DFT results

## MgZn3Se4 (P-43m), Ca on Zn's site, an ordered alloy, with the pure elements as reservoirs
HSE06 results
remark: not checked against measurements
defect formation energy at mid-gap: -1.54 eV
stable charge state q at midgap EF: 0.00 e
defect formation energy ΔHD,q (q = 0, EF = EV): -1.54 eV

## NbC (Fm-3m), Os_Nb
PBEsol on r2SCAN geometries results
remark: not checked against measurements; the ideal crystal is unstable in this method
solution energy of Os relative to bulk Os and bulk Nb: 3.77 eV

## amorphous GaZnO_x (Ga/Zn = 5/1), Ga atom (bonded to 4 O; 2.52 Å from the defect) at interstitial H (charge -1; as a hydroxyl; nearest metals Ga at 2.4 Å, Ga at 2.5 Å, Ga at 2.5 Å, Ga at 2.7 Å and Ga at 2.9 Å)
r2SCAN results
remark: such values missed their lab check; a learned potential made the glass; metals trap two of the electrons; includes a lasting rearrangement of the glass
quadrupole interaction constant C_Q of the ⁷¹Ga nucleus: 22.4 MHz
ηQ: 0.54

## polar orthorhombic Hf0.5Zr0.5O2 (space group 29) with cation-site Ba at 6.25% and compensating O vacancies on 3.12% of the O sublattice, lattice-matched to the polar phase's (111) plane under +2% biaxial strain, own minimum-energy orientation, cation disorder from a single Hf15Zr15Ba2O62 SQS
HSE06 on r2SCAN+rVV10 geometries results
remark: not checked against measurements; the polar phase is strongly distorted; the best-oriented polar phase is strongly distorted
energy difference from the polar Pca2_1 film, E − E_film(Pca2_1): 0.0 meV per formula unit

## hexagonal La2O3 (P-3m1), Sb on La's site, net spin 0 μB at charge +2 and 1 μB at charge +1, in a metastable form at charge +2
r2SCAN results
remark: one charge is never the lowest (negative U); such values missed their lab check
E_rel (q = +2, from the q = +1 geometry): 0.99 eV
dimensionless Huang–Rhys coupling constant S for the defect relaxing in charge state +2 from its charge +1 geometry: 38
effective phonon frequency ħΩ for charge state +2 in the +2/+1 configuration coordinate diagram: 21 meV
E_rel (q = +1, from the q = +2 geometry): 1.47 eV
dimensionless Huang–Rhys coupling constant S for the defect relaxing in charge state +1 from its charge +2 geometry: 48
effective phonon frequency ħΩ for charge state +1 in the +2/+1 configuration coordinate diagram: 27 meV

## first intermediate in the aqueous cleavage of the Si-O bond of SiF3-OSn(OH)3 (a cluster model of a silicate of Sn) by OH⁻, 3 further explicit waters, etchant at 1 mol/L, associative path; at this point: adduct
ωB97M-V/SMD//B3LYP-D4 results
Si-O WBO (bond to leaving group): 0.78
net atomic charge of the silicon centre from intrinsic atomic orbitals: 1.97 e
IAO atomic charge on the departing O atom: -1.05 e

## m-ZrO2, (Si_Zr–V_O) defect complex, charge +2, at a 4-fold site of O and a 3-fold site of O, C1 symmetry, local vibrational mode: the highest of 2, mainly a stretch of O-Si
r2SCAN results
remark: its lab check passed, but had no case like this; may lie within the host's longitudinal optical band
Δω_harm (²⁸Si→³⁰Si at defect Si): -5.5 cm⁻¹
Δω_harm (¹⁶O → ¹⁸O at an O site 1.66 Å from the defect Si): -32.3 cm⁻¹

## elementary step MoO2I2* → MoO2I* + I* on O-covered Mo(321) with 10.8 preadsorbed O atoms per nm², simulation cell of 1.11 nm² in the surface plane
rev-vdW-DF2 results
remark: this method missed its lab check on clean surfaces' barriers; the layer rearranges into a higher form than its reference, and a lower one may exist; it may split as it lands
activation barrier relative to the adsorbed reactant: 0.44 eV

## MoO2Br2* → MoO2Br* + Br* on Si-terminated tetragonal MoSi2(112) with 6.5 Br/nm² preadsorbed, simulation cell of 1.24 nm² in the surface plane
RPBE//rev-vdW-DF2 results
remark: the layer has a lower arrangement that the search missed; the surface itself rearranges; no saddle, and the path may rise further
E_max of the proposed path vs. gas-phase reactant: 1.51 eV

## hydrolytic cleavage of the Si-O linkage of Si(CF3)(OH)2-OSiH3 in neutral water (cluster model, low-k film or silane monolayer), in neat water with 3 additional explicit waters, associative route
PBE0-D3(BJ)/SMD//B3LYP-D4 results
remark: this method missed its lab check
Gibbs energy of activation at 25 °C taken as the largest increase from the reactants or any preceding minimum: 46.3 kJ/mol
log10 of the Eyring rate constant per bond (s⁻¹) in pure water at 25 °C: 4.7

## Hacac adsorbed on Co/Si-terminated CoSi2(110), Hacac: acetylacetone (enol)
rev-vdW-DF2 results
shortest C-Si distance (adsorbate C, surface Si): 1.95 angstrom
shortest O-Si distance (adsorbate O, surface Si): 1.75 angstrom
shortest C-Co distance (adsorbate C, surface Co): 2.06 angstrom
longest carbon-carbon bond length in the adsorbate: 1.54 angstrom
d_max(C-O) within the adsorbate: 1.50 angstrom

## 4H-SiC (P63mc), vacancy of Si next to interstitial F, on the quasi-cubic site of Si, net spin 2 μB at charge -1 and 1 μB at charge -2
DD-r2SCAN results
remark: the spin is unsure; from an extrapolated curve; such barriers missed their lab check, and real ones can be far lower
classical thermal barrier for electron capture from the 1D configuration-coordinate model, starting charge state -1: 0.05 eV

## Hf2Si2O5N2 in the amorphous state, one He atom, at one cell's bottleneck, in a ring of 3 Hf, 2 Si, 2 N and 3 O atoms, centred 1.93 Å from the nearest atom of the undisturbed glass, closest contact He to O 2.08 Å
r2SCAN+rVV10 results
remark: a learned potential made the glass
jump length across the barrier: 3.9 angstrom
maximum displacement of any glass atom between the initial and final states of the hop: 0.1 angstrom
ΔE‡ for that one hop from the shallower to the deeper site (coarser settings): 0.68 eV
single-hop migration barrier from the deeper site (coarser settings): 0.71 eV

## ZnTe:As (F-43m, [As] = 1.1×10²¹ cm⁻³, 6.25% of the Te sublattice), neutral dopants in a periodic supercell, lattice constants fixed at the undoped r2SCAN+rVV10 values, without SOC
HSE06 on r2SCAN geometries results
remark: not checked against measurements
impurity scattering potential for holes (rms matrix element times cell volume) at q = 0.73 Å⁻¹ and 0.23 eV from the valence band edge: 69 eV Å³

## reaction AlH3(N(CH3)3)* → AlH2(N(CH3)3)* + H* on Al-terminated γ-TiAl(110) precovered with 6.6 I per nm², simulation cell of 1.37 nm² in the surface plane
harmonic transition-state theory on optB88-vdW//rev-vdW-DF2 results
remark: the same calculation in rev-vdW-DF2 missed its lab check on clean surfaces' barriers; the layer rearranges into a higher form than its reference, and a lower one may exist; it may split as it lands; the surface itself rearranges; may include a further rebuilding of the surface; no saddle was found on the path; may be too fast, as any rise to the separated fragments isn't counted
decadic logarithm of the forward rate coefficient in s⁻¹ at 200 °C: 12.7
decadic logarithm of the forward rate coefficient in s⁻¹ at 300 °C: 12.8
decadic logarithm of the forward rate coefficient in s⁻¹ at 400 °C: 12.8

## Si(111) fully capped with H on top Si sites, 7.8 nm⁻² of which have been exchanged for F, one impact of a neutral 25 eV Ar atom, straight down the normal, aimed 1.72 Å off the F atom sitting 1.6 Å above the top and 1.72 Å off the Si atom at the top, slab at 0 K
r2SCAN molecular dynamics results
remark: the slab is thin for this impact; one trajectory, not a mean
maximum depth d_max of Ar below the topmost host atom (negative above it): -0.41 angstrom